Relaxed structures from a DFT study of N on S's site in Ge4Se3S (P-1)

They can include metastable forms and reference structures, such as a clean host or a free molecule. Learned potentials proposed many of the starting structures, and made any amorphous part.

A periodic cell (Ge32NS7Se24, net moment 1 μB), relaxed in HSE06:
64
Lattice="-11.7588 0.0165 -0.0215 3.5389 -2.9523 -10.8487 -3.7098 -11.5476 0.0072" pbc="T T T"
Ge -11.759 -13.426 -9.531
Ge -5.866 -13.439 -9.5
Ge -6.952 -7.667 -9.542
Ge -1.089 -7.669 -9.489
Ge -9.32 -10.568 -9.445
Ge -3.429 -10.57 -9.393
Ge -4.505 -4.795 -9.441
Ge 1.35 -4.801 -9.434
Se -8.366 -13.809 -9.21
Se -2.494 -13.818 -9.2
Se -5.95 -10.909 -9.207
Se -0.08 -10.917 -9.189
Se -9.453 -8.033 -9.237
Se -3.581 -8.039 -9.198
Se -7.037 -5.135 -9.244
Se -1.17 -5.141 -9.2
S -8.867 -10.929 -7.079
S -9.926 -5.158 -7.09
S -4.075 -5.154 -7.072
S -2.981 -10.941 -7.037
Se -6.529 -7.983 -7.034
Se -0.644 -8.006 -6.996
Se -7.62 -2.233 -7.034
Se -1.741 -2.213 -7.009
Ge -7.546 -4.777 -6.784
Ge -2.928 -13.353 -6.69
Ge -8.812 -13.336 -6.714
Ge -12.357 -10.54 -6.716
Ge -6.488 -10.53 -6.729
Ge -9.881 -7.565 -6.737
Ge -4.007 -7.564 -6.71
Ge -1.691 -4.758 -6.718
Ge -7.893 -6.949 -4.211
Ge -5.453 -3.954 -4.165
Ge -10.254 -9.756 -4.135
Ge -4.341 -9.738 -4.104
Ge -1.988 -6.932 -4.146
Ge -11.023 -3.846 -4.132
Ge -9.052 -1.479 -4.134
Ge -3.154 -1.123 -4.093
Se -11.226 -6.486 -3.874
Se -10.193 -12.305 -3.848
Se -4.329 -12.273 -3.785
S -7.858 -9.327 -3.779
S -1.964 -9.345 -3.765
Se -5.39 -6.495 -3.822
S -3.113 -3.536 -3.76
N -9.23 -3.333 -3.58
Ge -8.622 -3.831 -1.888
Se -8.402 -6.319 -1.726
Se -11.881 -3.581 -1.676
Se -6.136 -3.549 -1.698
Se -9.436 -0.678 -1.672
Se -10.745 -9.365 -1.648
Se -4.875 -9.356 -1.626
Se -2.452 -6.457 -1.647
Se -3.588 -0.658 -1.601
Ge -13.267 -9.704 -1.422
Ge -7.4 -9.673 -1.408
Ge -10.88 -6.82 -1.405
Ge -2.617 -3.935 -1.404
Ge -6.111 -1.01 -1.377
Ge -4.944 -6.837 -1.322
Ge -0.158 -1.086 -1.298

A periodic cell (Ge32NS7Se24, charge +1), relaxed in DD-RSH-CAM with forces of up to 0.14 eV/Å left:
64
Lattice="-11.7588 0.0165 -0.0215 3.5389 -2.9523 -10.8487 -3.7098 -11.5476 0.0072" pbc="T T T"
Ge -11.77 -13.416 -9.559
Ge -6.939 -7.675 -9.551
Ge -5.859 -13.448 -9.478
Ge -9.326 -10.57 -9.467
Ge -1.106 -7.663 -9.492
Ge -3.444 -10.583 -9.386
Ge -4.485 -4.812 -9.427
Ge 1.34 -4.8 -9.446
Se -9.449 -8.029 -9.263
Se -7.019 -5.145 -9.258
Se -8.356 -13.823 -9.207
Se -2.505 -13.81 -9.197
Se -5.957 -10.915 -9.203
Se -0.091 -10.908 -9.193
Se -3.596 -8.05 -9.187
Se -1.18 -5.132 -9.194
S -8.875 -10.913 -7.089
S -9.925 -5.157 -7.091
Se -7.617 -2.242 -7.05
S -3 -10.955 -7.015
Se -6.533 -7.991 -7.037
Se -0.667 -8.016 -6.985
S -4.08 -5.157 -7.048
Se -1.751 -2.22 -6.975
Ge -7.547 -4.787 -6.782
Ge -2.937 -13.362 -6.682
Ge -8.817 -13.325 -6.708
Ge -12.375 -10.549 -6.705
Ge -6.497 -10.538 -6.706
Ge -9.895 -7.563 -6.749
Ge -4.009 -7.568 -6.691
Ge -1.694 -4.772 -6.691
Ge -10.233 -9.754 -4.182
Ge -7.879 -6.952 -4.239
Ge -5.43 -3.957 -4.178
Ge -10.997 -3.84 -4.198
Ge -9.034 -1.471 -4.216
Ge -4.336 -9.733 -4.081
Ge -1.985 -6.936 -4.142
Ge -3.14 -1.133 -4.079
Se -10.178 -12.315 -3.873
Se -11.214 -6.478 -3.912
S -7.845 -9.33 -3.763
S -1.957 -9.35 -3.763
Se -5.389 -6.493 -3.777
Se -4.332 -12.261 -3.729
S -3.096 -3.543 -3.742
N -9.224 -3.309 -3.659
Ge -8.664 -3.772 -1.924
Se -8.411 -6.27 -1.752
Se -10.727 -9.348 -1.673
Se -11.829 -3.59 -1.73
Se -6.166 -3.541 -1.703
Se -9.395 -0.702 -1.725
Se -4.877 -9.366 -1.598
Se -2.435 -6.473 -1.63
Se -3.598 -0.67 -1.581
Ge -13.239 -9.704 -1.41
Ge -7.41 -9.682 -1.378
Ge -10.863 -6.799 -1.434
Ge -2.58 -3.948 -1.372
Ge -6.116 -1.024 -1.394
Ge -4.93 -6.849 -1.257
Ge -0.106 -1.107 -1.231

A periodic cell (Ge32NS7Se24, net moment 1 μB), relaxed in DD-RSH-CAM with forces of up to 0.13 eV/Å left:
64
Lattice="-11.7588 0.0165 -0.0215 3.5389 -2.9523 -10.8487 -3.7098 -11.5476 0.0072" pbc="T T T"
Ge -6.954 -7.659 -9.575
Ge -11.759 -13.424 -9.541
Ge -5.86 -13.443 -9.506
Ge -9.319 -10.571 -9.458
Ge -1.088 -7.668 -9.508
Ge -4.503 -4.802 -9.457
Ge -3.428 -10.584 -9.403
Ge 1.357 -4.807 -9.433
Se -7.035 -5.129 -9.253
Se -8.36 -13.815 -9.209
Se -2.49 -13.821 -9.185
Se -5.949 -10.91 -9.214
Se -0.081 -10.914 -9.187
Se -3.579 -8.052 -9.202
Se -9.454 -8.034 -9.24
Se -1.166 -5.138 -9.2
S -8.866 -10.921 -7.081
Se -6.533 -7.989 -7.055
S -9.922 -5.158 -7.079
S -4.076 -5.154 -7.075
S -2.988 -10.944 -7.027
Se -0.655 -8.012 -6.997
Se -7.614 -2.238 -7.034
Se -1.747 -2.219 -7
Ge -7.54 -4.786 -6.769
Ge -2.934 -13.353 -6.664
Ge -8.806 -13.329 -6.702
Ge -12.363 -10.543 -6.702
Ge -6.486 -10.531 -6.72
Ge -9.887 -7.565 -6.724
Ge -4.011 -7.562 -6.709
Ge -1.696 -4.768 -6.703
Ge -10.248 -9.773 -4.159
Ge -7.901 -6.948 -4.204
Ge -5.449 -3.949 -4.168
Ge -9.047 -1.491 -4.153
Ge -4.334 -9.735 -4.112
Ge -1.984 -6.922 -4.148
Ge -11.003 -3.837 -4.137
Ge -3.133 -1.135 -4.111
Se -10.183 -12.323 -3.854
Se -11.218 -6.48 -3.878
Se -4.315 -12.269 -3.77
S -7.854 -9.34 -3.792
S -1.958 -9.338 -3.773
Se -5.39 -6.495 -3.824
S -3.094 -3.545 -3.778
N -9.222 -3.328 -3.605
Ge -8.677 -3.773 -1.844
Se -10.737 -9.372 -1.658
Se -8.39 -6.321 -1.734
Se -11.878 -3.577 -1.672
Se -6.121 -3.566 -1.703
Se -9.426 -0.672 -1.673
Se -4.878 -9.359 -1.625
Se -2.455 -6.453 -1.644
Se -3.569 -0.669 -1.609
Ge -13.259 -9.689 -1.424
Ge -7.408 -9.678 -1.413
Ge -10.844 -6.828 -1.4
Ge -2.629 -3.924 -1.409
Ge -6.084 -1.049 -1.376
Ge -4.952 -6.834 -1.314
Ge -0.148 -1.082 -1.263

A periodic cell (Ge32NS7Se24, charge -1), relaxed in DD-RSH-CAM with forces of up to 0.16 eV/Å left:
64
Lattice="-11.7588 0.0165 -0.0215 3.5389 -2.9523 -10.8487 -3.7098 -11.5476 0.0072" pbc="T T T"
Ge -6.983 -7.644 -9.605
Ge -11.753 -13.431 -9.528
Ge -5.869 -13.434 -9.528
Ge -1.085 -7.67 -9.525
Ge -4.526 -4.783 -9.486
Ge -9.314 -10.563 -9.444
Ge -3.421 -10.573 -9.415
Ge 1.367 -4.808 -9.423
Se -8.368 -13.799 -9.203
Se -2.484 -13.827 -9.174
Se -5.946 -10.903 -9.218
Se -0.076 -10.918 -9.188
Se -9.473 -8.032 -9.215
Se -3.58 -8.044 -9.216
Se -7.054 -5.116 -9.24
Se -1.161 -5.141 -9.204
S -8.862 -10.926 -7.068
Se -6.533 -7.978 -7.067
S -9.925 -5.163 -7.069
S -4.074 -5.153 -7.095
S -2.981 -10.937 -7.038
Se -0.651 -8.003 -7.01
Se -7.606 -2.23 -7.022
Se -1.738 -2.211 -7.021
Ge -7.54 -4.781 -6.75
Ge -8.795 -13.333 -6.685
Ge -12.357 -10.533 -6.707
Ge -6.484 -10.513 -6.725
Ge -9.884 -7.569 -6.697
Ge -4.016 -7.557 -6.715
Ge -1.7 -4.76 -6.711
Ge -2.931 -13.347 -6.647
Ge -7.919 -6.948 -4.173
Ge -1.979 -6.912 -4.156
Ge -5.448 -3.947 -4.151
Ge -10.254 -9.796 -4.135
Ge -4.333 -9.741 -4.13
Ge -10.992 -3.835 -4.104
Ge -9.052 -1.514 -4.119
Ge -3.132 -1.132 -4.123
Se -11.218 -6.493 -3.861
Se -5.388 -6.509 -3.862
Se -10.18 -12.34 -3.846
Se -4.304 -12.282 -3.812
S -7.858 -9.356 -3.812
S -1.96 -9.33 -3.79
S -3.077 -3.541 -3.809
N -9.203 -3.355 -3.591
Ge -8.723 -3.746 -1.773
Se -8.359 -6.375 -1.727
Se -2.463 -6.442 -1.654
Se -6.071 -3.597 -1.714
Se -10.746 -9.396 -1.645
Se -4.884 -9.352 -1.642
Se -11.906 -3.564 -1.608
Se -3.541 -0.674 -1.619
Se -9.444 -0.646 -1.614
Ge -13.278 -9.685 -1.441
Ge -7.412 -9.678 -1.442
Ge -10.81 -6.85 -1.386
Ge -4.964 -6.817 -1.363
Ge -2.653 -3.909 -1.441
Ge -6.055 -1.091 -1.37
Ge -0.169 -1.064 -1.289

A periodic cell (Ge32NS7Se24, net moment 1 μB), relaxed in DD-RSH-CAM with forces of up to 0.13 eV/Å left:
64
Lattice="-11.7588 0.0165 -0.0215 3.5389 -2.9523 -10.8487 -3.7098 -11.5476 0.0072" pbc="T T T"
Ge -6.949 -7.666 -9.556
Ge -11.759 -13.424 -9.542
Ge -5.865 -13.438 -9.509
Ge -9.316 -10.575 -9.45
Ge -1.088 -7.667 -9.499
Ge -3.425 -10.579 -9.396
Ge -4.5 -4.804 -9.446
Ge 1.353 -4.808 -9.437
Se -8.366 -13.814 -9.204
Se -2.494 -13.823 -9.196
Se -5.95 -10.905 -9.208
Se -0.081 -10.913 -9.189
Se -9.452 -8.038 -9.235
Se -3.581 -8.047 -9.195
Se -7.036 -5.132 -9.247
Se -1.17 -5.137 -9.201
S -8.868 -10.922 -7.074
S -9.927 -5.152 -7.081
S -4.076 -5.147 -7.064
S -2.982 -10.936 -7.027
Se -6.534 -7.984 -7.035
Se -0.652 -8.008 -6.993
Se -7.626 -2.235 -7.031
Se -1.747 -2.214 -7.006
Ge -7.545 -4.781 -6.775
Ge -8.815 -13.33 -6.702
Ge -2.929 -13.35 -6.676
Ge -12.357 -10.543 -6.704
Ge -6.487 -10.533 -6.717
Ge -9.885 -7.559 -6.725
Ge -4.008 -7.559 -6.701
Ge -1.691 -4.76 -6.706
Ge -7.888 -6.953 -4.221
Ge -1.984 -6.938 -4.156
Ge -5.455 -3.952 -4.177
Ge -10.254 -9.756 -4.147
Ge -4.341 -9.736 -4.116
Ge -11.015 -3.844 -4.139
Ge -9.049 -1.484 -4.145
Ge -3.15 -1.13 -4.099
Se -11.22 -6.483 -3.877
Se -10.19 -12.307 -3.85
Se -4.322 -12.271 -3.783
S -1.964 -9.351 -3.775
S -7.857 -9.334 -3.786
Se -5.38 -6.495 -3.823
S -3.112 -3.544 -3.769
N -9.231 -3.33 -3.589
Ge -8.644 -3.812 -1.884
Se -2.453 -6.45 -1.651
Se -8.4 -6.315 -1.734
Se -11.881 -3.582 -1.674
Se -6.139 -3.555 -1.703
Se -9.436 -0.672 -1.678
Se -10.743 -9.369 -1.647
Se -4.876 -9.361 -1.626
Se -3.587 -0.654 -1.601
Ge -13.27 -9.694 -1.421
Ge -7.405 -9.666 -1.404
Ge -10.873 -6.82 -1.397
Ge -2.624 -3.926 -1.402
Ge -6.11 -1.02 -1.369
Ge -4.946 -6.84 -1.31
Ge -0.161 -1.085 -1.282

A periodic cell (Ge32NS7Se24, charge +1), relaxed in r2SCAN+rVV10 with forces of up to 0.20 eV/Å left:
64
Lattice="-11.7588 0.0165 -0.0215 3.5389 -2.9523 -10.8487 -3.7098 -11.5476 0.0072" pbc="T T T"
Ge -5.852 -13.453 -9.48
Ge -11.746 -13.432 -9.549
Ge -9.306 -10.575 -9.452
Ge -6.919 -7.684 -9.526
Ge -1.084 -7.676 -9.487
Ge -3.432 -10.586 -9.389
Ge -4.481 -4.818 -9.413
Ge 1.356 -4.813 -9.44
Se -9.429 -8.036 -9.256
Se -8.351 -13.829 -9.213
Se -2.484 -13.825 -9.205
Se -5.943 -10.92 -9.209
Se -0.069 -10.925 -9.193
Se -3.577 -8.054 -9.2
Se -7.012 -5.156 -9.235
Se -1.165 -5.147 -9.204
S -8.857 -10.928 -7.076
S -9.922 -5.157 -7.081
S -2.983 -10.962 -7.02
Se -6.503 -8.006 -7.02
Se -0.64 -8.027 -6.99
S -4.06 -5.166 -7.038
Se -7.604 -2.244 -7.042
Se -1.726 -2.235 -6.98
Ge -9.877 -7.572 -6.752
Ge -7.545 -4.779 -6.766
Ge -8.801 -13.344 -6.721
Ge -12.353 -10.557 -6.714
Ge -6.471 -10.554 -6.714
Ge -3.982 -7.587 -6.702
Ge -1.667 -4.781 -6.705
Ge 0.797 -1.829 -6.703
Ge -7.878 -6.939 -4.256
Ge -10.257 -9.733 -4.178
Ge -5.44 -3.962 -4.189
Ge -11.038 -3.837 -4.203
Ge -9.06 -1.442 -4.203
Ge -4.35 -9.736 -4.09
Ge -2.005 -6.932 -4.144
Ge -3.157 -1.122 -4.078
Se -10.208 -12.284 -3.875
Se -11.242 -6.469 -3.908
S -1.97 -9.352 -3.763
S -7.864 -9.309 -3.771
Se -5.405 -6.479 -3.769
Se -4.353 -12.259 -3.729
S -3.114 -3.536 -3.739
N -9.263 -3.292 -3.631
Ge -8.631 -3.804 -1.937
Se -10.742 -9.325 -1.673
Se -8.423 -6.264 -1.749
Se -11.864 -3.584 -1.742
Se -6.178 -3.523 -1.7
Se -9.422 -0.683 -1.731
Se -4.88 -9.357 -1.61
Se -2.451 -6.476 -1.634
Se -3.619 -0.654 -1.586
Ge -13.251 -9.692 -1.409
Ge -7.407 -9.67 -1.379
Ge -10.896 -6.778 -1.435
Ge -2.602 -3.957 -1.362
Ge -6.144 -0.99 -1.405
Ge -4.94 -6.848 -1.25
Ge -0.126 -1.103 -1.24
